Within PET-OMat-S (machine-learned potential), YNb2B6 (space group P6/mmm) is found to have a volume of 10.1 Å³/atom. Hf2PdNi3Al2 (space group P3m1) was studied in HSE06 hybrid DFT, where its density of states within about 0.2 eV of the Fermi level equals 0.464 states/eV per atom. the HfZrCoSi2(100) surface (space group I-4m2) (3.8 Å thin film) was studied in MS0 (remark: doubtful), where its work function equals 3.56 eV. Pb on the Sn site in Sc6AlSn (space group P4/mmm) (1 of 4 replaced) was studied in DFT-LDA, where its density of states within about 0.4 eV of the Fermi level equals 1.458 states/eV per atom. A neutral Ti-on-Zr antisite in Zr2Ti3C5 (space group R-3m) (40-atom cell) was studied in r2SCAN meta-GGA, where its mean outward shift of the defect site's first shell of neighbours equals -0.061 Å and its largest shift of a host atom equals 0.062 Å. Ta3NbPt5 (space group Imm2) was studied in DFT (PBEsol), where its volume equals 16.0 Å³/atom. In on the Sn site (next to 2 Si and 2 Sn) in Sn2GeSi11 (space group P1) (1 of 4 replaced) was studied in r2SCAN meta-GGA, where its lattice constant a equals 3.874 Å, its lattice constant b equals 8.949 Å, its lattice constant c equals 9.774 Å, its mean distance from the doped site to its 4 nearest neighbours equals 2.654 Å and its change in volume per atom equals -0.321 %. Within HSE06 hybrid DFT, Mo on the Nb site (site 5 of 5) in Nb2AsP (space group C2) (1 of 16 replaced) (remark: doubtful: it includes the strain energy of another functional's geometry) is found to have a substitution energy of 1.20 eV. A neutral Al-site vacancy (8-fold site) in Ru3CoAl4 (space group P4/mmm) (32-atom cell, μ_i = μ_i(pure element)) was studied in DFT (PBEsol), where its formation energy equals 4.59 eV. Mo on the vanadium site (8-fold site) in V3Ru5 (space group Pbam) (1 of 12 replaced) was studied in HISS, where its density of states within about 0.4 eV of the Fermi level equals 0.263 states/eV per atom. Within r2SCAN meta-GGA, a neutral Ti-site vacancy (next to 2 Ag, 7 Al, 3 Cu and 4 Ti) in Ti4AgCu3Al4 (space group Amm2) (36-atom supercell) is found to have a density of states within about 0.4 eV of the Fermi level of 0.534 states/eV per atom, a spin polarisation near the Fermi level of 3.87 %, a net spin moment of the cell of 14.12 μB and a largest spin moment on one atom of 1.218 μB. Sn on the vanadium site in TiVMo6 (space group P4/mmm) (1 of 4 replaced) was studied in r²SCAN+D3(BJ)-ATM, where its density of states within about 0.4 eV of the Fermi level equals 0.690 states/eV per atom. the MoPt2(110) surface (space group Immm) (11.3 Å thin film) was studied in r²SCAN+SOC (remark: doubtful: it includes the strain energy of another functional's geometry), where its surface energy equals 2.17 J/m2. Within HSE06 hybrid DFT, Sc3InN4 (space group Cmmm) is found to have a theoretical widest gap near the Fermi level of 1.788 eV and a theoretical gap between filled and empty levels of 1.788 eV. Within BEEF-vdW, a two-dimensional (2D) nanosheet of In2Po5 is found to have a theoretical widest gap near the Fermi level of 0.838 eV and a theoretical gap between filled and empty levels of 0.838 eV. the Hf2ZrC2N(11-20) surface (space group P3m1) (4.9 Å thin film) was studied in MACE-MPA-0 (machine-learned potential), where its surface energy equals 3.12 J/m2. Within HSEsol, La2FeCoO6 (space group R-3) is found to have a magnetic moment of 0.50 μB/atom. Within HSE06 hybrid DFT, In2Al2BAs4P (space group Cm) is found to have a volume of 22.1 Å³/atom. Within N12, W substituting for Y in YB6 (space group Pm-3m) (1 in 4) is found to have a density of states within about 0.4 eV of the Fermi level of 0.185 states/eV per atom. A (0001)-oriented slab of TaAlSi (thickness ≈ 11 Å, In substituted for the outermost Al) was studied in r2SCAN meta-GGA, where its density of states within about 0.2 eV of the Fermi level equals 0.430 states/eV per atom. Within r2SCAN meta-GGA, Au substituting for Ru in SrRu2GeAs (space group I4mm) (1 in 10) is found to have a substitution energy of 0.50 eV. the NaAcPo2(10-10) surface (space group R-3m) (8.3 Å thin film) was studied in HSEsol (remark: doubtful: it includes the strain energy of another functional's geometry), where its surface energy equals 0.63 J/m2. Within mBEEF, Co2Cu5Al5 (space group P3m1) (remark: doubtful: it includes the strain energy of another functional's geometry) is found to have a formation energy of -0.14 eV/atom. Ir2Co (space group I4/mmm) was studied in PBEsol+DMFT, where its theoretical band gap equals 0.00 eV. Within r²SCAN+D3(BJ)-ATM, the BaInTaO5(110) surface (space group C2/c) (11.0 Å thin film) is found to have an ionization potential of 5.52 eV. Within r²SCAN+SOC, the MgPtIn(110) surface (space group I4mm) (14.7 Å thin film) is found to have a density of states within about 0.2 eV of the Fermi level of 0.338 states/eV per atom. MoCo3Ni4 (space group I4/mmm) was studied in SevenNet-l3i5 (machine-learned potential), where its formation energy equals -0.06 eV/atom. Within HSE06 hybrid DFT, Ge on the Ga site (next to 1 Ga and 3 Pt) in Y3PtGa3 (space group P-1) (1 of 12 replaced) is found to have a density of states within about 0.4 eV of the Fermi level of 0.414 states/eV per atom. Within r2SCAN meta-GGA, a (001)-oriented slab of Hf2Sn (thickness ≈ 14 Å, Ti substituted for the outermost Hf) is found to have a work function of 3.29 eV. Within r2SCAN meta-GGA, a neutral Ni-site vacancy (12-fold site) in Ni2Ge (space group P-62m) (27-atom supercell) is found to have a density of states within about 0.4 eV of the Fermi level of 0.441 states/eV per atom. S on the N site in Ti3FeN (space group Cmcm) (1 of 6 replaced) was studied in r2SCAN meta-GGA, where its substitution energy equals 1.85 eV. Within r2SCAN meta-GGA, neutral Cu in an interstitial position in K4RhO5 (space group I4) (30-atom supercell) is found to have a net spin moment of the cell of 8 μB and a largest spin moment on one atom of 1.243 μB.